First-principles data

a-InGaO (In:Ga = 1:1), In atom (bonded to 6 O and 1 H; to 6 O without the defect; 2.30 Å from the defect) at interstitial H (charge -1; as H on metal; nearest metals Ga at 1.7 Å, Ga at 2.2 Å, In at 2.3 Å, In at 2.9 Å and Ga at 3.1 Å) by HSE06 on r2SCAN geometries (remark: such values missed their lab check, which had only other elements; a learned potential made the glass; usually not the lowest form at this charge; includes a lasting rearrangement of the glass) → ¹¹⁵In quadrupolar coupling constant C_Q -195 MHz
amorphous phase of In-Ga-Zn-O with 5:1:6 cation stoichiometry, In atom (neighbours O at 2.01, 2.04, 2.12 and 2.31 Å; nearest metal Zn at 3.07 Å; 2.22 Å from the defect) at an O vacancy (charge +2; the missing O was bonded to 2 In and 1 Ga; nearest metals In at 2.2 Å, Ga at 2.5 Å, Zn at 3.2 Å, Zn at 3.3 Å and In at 3.3 Å) by HSE06 on r2SCAN geometries (remark: such values missed their lab check, which had only other elements; a learned potential made the glass; includes a lasting rearrangement of the glass) → ¹¹⁵In quadrupolar coupling constant C_Q 524 MHz, quadrupolar asymmetry parameter η_Q 0.69
amorphous phase of In-Ga-Zn-O with 3:1:2 cation stoichiometry, In atom (bonded to 5 O at 2.08 to 2.19 Å), defect-free quenched configuration #6 by HSE06 on r2SCAN geometries (remark: such values missed their lab check, which had only other elements; a learned potential made the glass) → ¹¹⁵In quadrupolar coupling constant C_Q 131 MHz
amorphous In-Ga-Zn oxide (In:Ga:Zn = 3:2:1), In atom (bonded to 6 O at 2.07 to 2.41 Å), defect-free, quenched sample 2 by DFT-r2SCAN (remark: such values missed their lab check, which had only other elements; a learned potential made the glass) → ¹¹⁵In quadrupolar coupling constant C_Q 272 MHz, quadrupolar asymmetry parameter η_Q 0.83
a-InGaZnO4 (cooling rate 270 K/ps), In atom (neighbours O at 2.13, 2.13, 2.20 and 2.30 Å; H at 1.72 Å; nearest metal Zn at 3.19 Å; 1.72 Å from the defect) at interstitial H (charge -1; as H on metal; nearest metals In at 1.7 Å, Zn at 3.0 Å, Ga at 3.2 Å, Zn at 3.4 Å and Zn at 3.5 Å) by DFT-r2SCAN (remark: such values missed their lab check, which had only other elements; a learned potential made the glass; usually not the lowest form at this charge) → ¹¹⁵In quadrupolar coupling constant C_Q -353 MHz, quadrupolar asymmetry parameter η_Q 0.83
amorphous-phase In2O3, In atom (bonded to 5 O; to 6 O without the defect; 2.01 Å from the defect) at an O vacancy (charge 0; the missing O was bonded to 3 In; nearest metals In at 1.5 Å, In at 2.0 Å, In at 2.3 Å, In at 3.4 Å and In at 3.6 Å) by DFT-r2SCAN (remark: such values missed their lab check, which had only other elements; a learned potential made the glass; it may ionize in a larger cell) → ¹¹⁵In quadrupolar coupling constant C_Q -185 MHz, quadrupolar asymmetry parameter η_Q 0.72
amorphous In-Ga-Zn oxide (In:Ga:Zn = 2:1:1), In atom (bonded to 6 O at 2.19 to 2.27 Å), defect-free, quenched sample 3 by DFT-r2SCAN (remark: such values missed their lab check, which had only other elements; a learned potential made the glass) → ¹¹⁵In quadrupolar coupling constant C_Q -109 MHz, quadrupolar asymmetry parameter η_Q 0.52
amorphous phase of In-Ga-Zn-O with 3:1:1 cation stoichiometry, In atom (bonded to 6 O; 3.68 Å from the defect) at interstitial H (charge -1; as a hydroxyl; nearest metals In at 2.4 Å, In at 2.5 Å, In at 2.9 Å, Ga at 2.9 Å and Ga at 3.3 Å) by HSE06 on r2SCAN geometries (remark: such values missed their lab check, which had only other elements; a learned potential made the glass; metals trap two of the electrons, and in HSE06 such forms are almost never as stable as charge +1) → ¹¹⁵In quadrupolar coupling constant C_Q -401 MHz
amorphous phase of In-Ga-Zn-O with 1:3:2 cation stoichiometry, In atom (bonded to 6 O; 3.86 Å from the defect) at interstitial H (charge -1; as H on metal; nearest metals In at 1.8 Å, Zn at 2.2 Å, Zn at 2.9 Å, Zn at 2.9 Å and Ga at 3.1 Å) by DFT-r2SCAN (remark: such values missed their lab check, which had only other elements; a learned potential made the glass; usually not the lowest form at this charge; includes a lasting rearrangement of the glass; the sign means little, as η is near 1) → ¹¹⁵In quadrupolar coupling constant C_Q -159 MHz, quadrupolar asymmetry parameter η_Q 0.96
a-InZnO (In:Zn = 1:1), In atom (bonded to 5 O at 2.08 to 2.42 Å), defect-free quenched configuration #2 by r2SCAN with semicore states (remark: such values missed their lab check, which had only other elements; a learned potential made the glass) → ¹¹⁵In quadrupolar coupling constant C_Q 174 MHz
amorphous phase of In-Ga-Zn-O with 4:2:3 cation stoichiometry, In atom (bonded to 6 O; to 5 O without the defect; 3.78 Å from the defect) at an O vacancy (charge +2; the missing O was bonded to 2 In and 1 Zn; nearest metals Zn at 2.0 Å, In at 2.4 Å, In at 2.6 Å, In at 3.1 Å and Zn at 3.1 Å) by DFT-r2SCAN (remark: such values missed their lab check, which had only other elements; a learned potential made the glass) → ¹¹⁵In quadrupolar coupling constant C_Q -186 MHz, quadrupolar asymmetry parameter η_Q 0.56
amorphous phase of In-Ga-Zn-O with 2:1:2 cation stoichiometry, In atom (bonded to 5 O; 3.98 Å from the defect) at an O vacancy (charge 0; the missing O was bonded to 1 In, 1 Ga and 2 Zn; nearest metals Zn at 1.5 Å, Ga at 1.7 Å, In at 1.9 Å, Zn at 2.6 Å and Zn at 3.6 Å) by LAK on r2SCAN geometries (remark: such values missed their lab check, which had only other elements; a learned potential made the glass) → ¹¹⁵In quadrupolar coupling constant C_Q 271 MHz
amorphous phase of In-Ga-Zn-O with 4:1:1 cation stoichiometry, In atom (bonded to 5 O; 3.82 Å from the defect) at an O vacancy (charge 0; the missing O was bonded to 4 In; nearest metals In at 1.7 Å, In at 1.9 Å, In at 2.4 Å, In at 2.7 Å and In at 3.5 Å) by LAK on r2SCAN geometries (remark: such values missed their lab check, which had only other elements; a learned potential made the glass) → ¹¹⁵In quadrupolar coupling constant C_Q -118 MHz
amorphous phase of In-Ga-Zn-O with 2:3:1 cation stoichiometry, In atom (bonded to 5 O at 2.13 to 2.18 Å), defect-free quenched configuration #1 by r2SCAN with semicore states (remark: such values missed their lab check, which had only other elements; a learned potential made the glass) → ¹¹⁵In quadrupolar coupling constant C_Q -158 MHz
amorphous In-Ga-Zn oxide (In:Ga:Zn = 1:2:1), In atom (bonded to 5 O; 2.62 Å from the defect) at an O vacancy holding two H (charge +2; as one H on metal and a hydroxyl; the missing O was bonded to 1 Ga and 3 Zn; nearest metals Zn at 1.8 Å, Zn at 1.9 Å, Zn at 2.1 Å, Ga at 2.4 Å and In at 3.4 Å) by DFT-r2SCAN (remark: such values missed their lab check, which had only other elements; a learned potential made the glass) → ¹¹⁵In quadrupolar coupling constant C_Q 181 MHz, quadrupolar asymmetry parameter η_Q 0.36
a-InGaO (In:Ga = 1:2), In atom (with a share of the trapped electrons; neighbours O at 2.22, 2.27, 2.29, 2.31, 2.35 and 2.44 Å; nearest metal Ga at 2.62 Å; 2.78 Å from the defect) at interstitial H (charge -1; as a hydroxyl; nearest metals Ga at 2.3 Å, Ga at 2.6 Å, Ga at 2.7 Å, In at 2.8 Å and Ga at 3.1 Å) by HSE06 on r2SCAN geometries (remark: such values missed their lab check, which had only other elements; a learned potential made the glass; metals trap two of the electrons, and in HSE06 such forms are almost never as stable as charge +1; includes a lasting rearrangement of the glass) → ¹¹⁵In quadrupolar coupling constant C_Q -283 MHz, quadrupolar asymmetry parameter η_Q 0.40
a-InGaO (In:Ga = 2:1), In atom (bonded to 6 O at 2.11 to 2.18 Å), defect-free quenched configuration #2 by r2SCAN with semicore states (remark: such values missed their lab check, which had only other elements; a learned potential made the glass) → ¹¹⁵In quadrupolar coupling constant C_Q 134 MHz
amorphous phase of In-Ga-Zn-O with 1:1:4 cation stoichiometry, In atom (bonded to 5 O; 2.74 Å from the defect) at interstitial H (charge -1; as a hydroxyl; nearest metals Zn at 2.4 Å, Zn at 2.6 Å, Zn at 2.6 Å, Ga at 2.7 Å and In at 2.7 Å) by LAK on r2SCAN geometries (remark: such values missed their lab check, which had only other elements; a learned potential made the glass; the structure isn't a minimum in HSE06; it may ionize in a larger cell; metals trap two of the electrons, and in HSE06 such forms are almost never as stable as charge +1) → ¹¹⁵In quadrupolar coupling constant C_Q -142 MHz
amorphous phase of In-Ga-Zn-O with 5:1:3 cation stoichiometry, In atom (bonded to 5 O and 1 H; to 6 O without the defect; 1.97 Å from the defect) at interstitial H (charge -1; as H on metal; nearest metals Zn at 1.7 Å, In at 2.0 Å, In at 3.0 Å, Zn at 3.1 Å and In at 3.5 Å) by HSE06 on r2SCAN geometries (remark: such values missed their lab check, which had only other elements; a learned potential made the glass; usually not the lowest form at this charge) → ¹¹⁵In quadrupolar coupling constant C_Q -235 MHz
amorphous phase of In-Ga-Zn-O with 2:1:3 cation stoichiometry, In atom (bonded to 6 O; 2.88 Å from the defect) at interstitial H (charge -1; as a hydroxyl; nearest metals Zn at 2.5 Å, Zn at 2.6 Å, In at 2.7 Å, In at 2.9 Å and Zn at 2.9 Å) by LAK on r2SCAN geometries (remark: such values missed their lab check, which had only other elements; a learned potential made the glass; it may ionize in a larger cell; metals trap two of the electrons, and in HSE06 such forms are almost never as stable as charge +1) → ¹¹⁵In quadrupolar coupling constant C_Q 119 MHz
amorphous phase of In-Ga-Zn-O with 10:1:1 cation stoichiometry, In atom (bonded to 6 O; 3.69 Å from the defect) at an O vacancy holding one H (charge -1; as H on metal; the missing O was bonded to 4 In; nearest metals In at 1.7 Å, In at 1.9 Å, In at 2.2 Å, In at 3.1 Å and In at 3.7 Å) by HSE06 on r2SCAN geometries (remark: such values missed their lab check, which had only other elements; a learned potential made the glass; it may ionize in a larger cell; metals trap two of the electrons, and in HSE06 such forms are almost never as stable as charge +1) → ¹¹⁵In quadrupolar coupling constant C_Q 84 MHz
a-InZnO (In:Zn = 1:3), In atom (bonded to 5 O at 2.08 to 2.21 Å), defect-free quenched configuration #3 by r2SCAN with semicore states (remark: such values missed their lab check, which had only other elements; a learned potential made the glass; the sign means little, as η is near 1) → ¹¹⁵In quadrupolar coupling constant C_Q 178 MHz
amorphous In-Ga-Zn oxide (In:Ga:Zn = 2:2:1), In atom (bonded to 5 O at 2.06 to 2.28 Å), defect-free, quenched sample 3 by r2SCAN with semicore states (remark: such values missed their lab check, which had only other elements; a learned potential made the glass) → ¹¹⁵In quadrupolar coupling constant C_Q -197 MHz